Within DFT (r2SCAN), an O atom (bonded to 3 In and 1 Zn; 3.27 Å from the defect) at an O vacancy holding two H (charge +2; as one H on metal and a hydroxyl; the missing O was bonded to 2 In, 1 Ga and 1 Zn; nearest metals In at 2.1 Å, Zn at 2.2 Å, In at 2.2 Å, Ga at 2.4 Å and Ga at 3.7 Å) in amorphous 10:1:1 indium-gallium-zinc oxide (remark: such values missed their lab check; a learned potential made the glass) is found to have a ¹⁷O quadrupole coupling constant (C_Q) of -1.72 MHz and an asymmetry parameter η of the electric field gradient tensor of 0.22.
An O atom (bonded to 1 In and 2 Zn; 2.73 Å from the defect) at interstitial H (charge -1; as H on metal; nearest metals In at 1.9 Å, In at 2.0 Å, In at 2.7 Å, Zn at 2.9 Å and In at 3.2 Å) in amorphous In-Ga-Zn oxide (In:Ga:Zn = 3:1:1) was studied in HSE06 on r2SCAN geometries (remark: such values missed their lab check; a learned potential made the glass; usually not the lowest form at this charge; includes a lasting rearrangement of the glass), where its ¹⁷O quadrupole coupling constant (C_Q) equals 5.83 MHz.
An O atom (bonded to 2 In and 2 Zn; 3.72 Å from the defect) at interstitial H (charge -1; as a hydroxyl; nearest metals Zn at 2.5 Å, In at 2.7 Å, Ga at 2.8 Å, In at 2.8 Å and In at 3.0 Å) in amorphous 1:3:2 indium-gallium-zinc oxide was studied in LAK on r2SCAN geometries (remark: such values missed their lab check; a learned potential made the glass; metals trap two of the electrons, and in HSE06 such forms are almost never as stable as charge +1; includes a lasting rearrangement of the glass), where its ¹⁷O quadrupole coupling constant (C_Q) equals 2.38 MHz.
Within LAK on r2SCAN geometries, an O atom (bonded to 2 Ga and 1 Zn; 3.43 Å from the defect) at an O vacancy (charge 0; the missing O was bonded to 1 In and 2 Zn; nearest metals In at 1.8 Å, Zn at 1.8 Å, Zn at 2.2 Å, Zn at 2.8 Å and In at 3.4 Å) in amorphous In-Ga-Zn oxide (In:Ga:Zn = 1:1:2) (remark: such values missed their lab check; a learned potential made the glass) is found to have a ¹⁷O quadrupole coupling constant (C_Q) of 4.02 MHz.
An O atom (bonded to 1 In, 1 Ga and 1 Zn at 1.82 to 2.04 Å) in InGaZnO$_{4}$ quenched into the amorphous state at 270 K ps⁻¹ (undefected host, quenched structure no. 6) was studied in HSE06 on r2SCAN geometries (remark: such values missed their lab check; a learned potential made the glass), where its ¹⁷O quadrupole coupling constant (C_Q) equals 5.48 MHz.
An O atom (bonded to 2 In, 1 Ga and 1 Zn; 2.51 Å from the defect) at interstitial H (charge +1; as a hydroxyl; nearest metals In at 2.6 Å, Ga at 2.6 Å, In at 2.8 Å, In at 3.1 Å and In at 3.1 Å) in amorphous In-Ga-Zn oxide (In:Ga:Zn = 3:2:1) was studied in HSE06 on r2SCAN geometries (remark: such values missed their lab check; a learned potential made the glass; includes a lasting rearrangement of the glass), where its ¹⁷O quadrupole coupling constant (C_Q) equals 4.99 MHz.
Within LAK on r2SCAN geometries, an O atom (bonded to 4 In and 1 Zn; 2.96 Å from the defect) at interstitial H (charge +1; as a hydroxyl; nearest metals In at 2.4 Å, Zn at 2.5 Å, In at 2.6 Å, Zn at 2.9 Å and In at 3.2 Å) in amorphous indium zinc oxide with an atomic In:Zn ratio of 5:1 (remark: such values missed their lab check; a learned potential made the glass) is found to have a ¹⁷O quadrupole coupling constant (C_Q) of 1.14 MHz.
An O atom (bonded to 4 Ga; 2.96 Å from the defect) at an O vacancy holding one H (charge -1; as H on metal; the missing O was bonded to 3 Ga; nearest metals Ga at 1.7 Å, Ga at 1.9 Å, Ga at 2.2 Å, Ga at 2.7 Å and Ga at 3.2 Å) in Ga$_{2}$O$_{3}$ with an amorphous structure was studied in DFT (r2SCAN) (remark: such values missed their lab check; a learned potential made the glass; metals trap two of the electrons, and in HSE06 such forms are almost never as stable as charge +1; the sign means little, as η is near 1), where its ¹⁷O quadrupole coupling constant (C_Q) equals 2.17 MHz and its asymmetry parameter η of the electric field gradient tensor equals 0.99.
An O atom (bonded to 2 In and 2 Ga at 1.85 to 2.31 Å) in amorphous 2:3:1 indium-gallium-zinc oxide (undefected host, quenched structure no. 1) was studied in HSE06 on r2SCAN geometries (remark: such values missed their lab check; a learned potential made the glass), where its ¹⁷O quadrupole coupling constant (C_Q) equals -2.47 MHz.
An O atom (bonded to 2 In and 1 Ga; 2.91 Å from the defect) at an O vacancy holding two H (charge 0; as two H on metals; the missing O was bonded to 1 In and 2 Ga; nearest metals Ga at 1.9 Å, Ga at 2.0 Å, In at 2.2 Å, In at 3.5 Å and Ga at 3.7 Å) in amorphous indium gallium oxide with an atomic In:Ga ratio of 1:1 was studied in LAK on r2SCAN geometries (remark: such values missed their lab check; a learned potential made the glass), where its ¹⁷O quadrupole coupling constant (C_Q) equals 3.43 MHz.
Within DFT (r2SCAN), an O atom (bonded to 2 Ga and 1 Zn at 1.87 to 1.90 Å) in amorphous gallium zinc oxide with an atomic Ga:Zn ratio of 2:1 (undefected host, quenched structure no. 2) (remark: such values missed their lab check; a learned potential made the glass) is found to have a ¹⁷O quadrupole coupling constant (C_Q) of 4.95 MHz and an asymmetry parameter η of the electric field gradient tensor of 0.48.
Within LAK on r2SCAN geometries, an O atom (bonded to 3 Ga at 1.89 to 1.94 Å) in amorphous 2:2:1 indium-gallium-zinc oxide (undefected host, quenched structure no. 4) (remark: such values missed their lab check; a learned potential made the glass) is found to have a ¹⁷O quadrupole coupling constant (C_Q) of 5.12 MHz.